Computed values

[PBEsol] beryllium zinc telluride BeZnTe2 in Pmn21, No. 31, -2.4% [001] uniaxial strain: static k value = 10.0
[PBEsol] LaCS in C2/m: static k value = 17.0
[PBEsol] SrZnTeO5 in C2/c, No. 15: static k value = 12.4
[PBEsol] KHBr2 in R-3m, No. 166: static k value = 6.7
[PBEsol] Zr3Pt3GeSi2 in Imm2, No. 44: static k value = 20.4
[r²SCAN] Na2InAlSeS3 in P1: static k value = 7.5
[PBEsol] rubidium palladium hydride Rb2PdH6 in Fm-3m, No. 225: static k value = 5.8
[PBEsol] Cs2RbAgF4 in Immm: static k value = 9.3
[PBEsol] rubidium yttrium thallium sulfide RbY2TlS4 in P-6m2, No. 187: static k value = 14.9
[PBEsol] indium zinc hafnium nitride In2ZnHfN4 in Pm, No. 6 (remark: doubtful): static k value = 13.1
[PBEsol] cadmium gallium selenide in P-42m, No. 111, keeping the CdGa2S4 lattice: static k value = 11.0 [experiment: unstrained CdGa2Se4 (I-4): static permittivity 9.7 (in the basal plane)]
[r²SCAN] lithium barium tin oxide Li2BaSnO4 in I-42m, No. 121: static k value = 10.6
[r²SCAN+D3(BJ)-ATM] lithium tin bromide LiSnBr3 in P21/m, No. 11: static k value = 20.2
[r²SCAN] barium gallium aluminum selenide BaGaAlSe4 in P4/nbm, No. 125: static k value = 8.7
[r²SCAN] MgZn4S3Te2 in Imm2, -2% uniaxial strain along [100]: static k value = 9.1
[PBEsol] calcium pyrotantalate in C2/m, No. 12: static k value = 9.7 [experiment: Ca2Ta2O7 (monoclinic weberite polytype): static permittivity 22.6 (ceramic, microwave frequency, corrected for porosity)]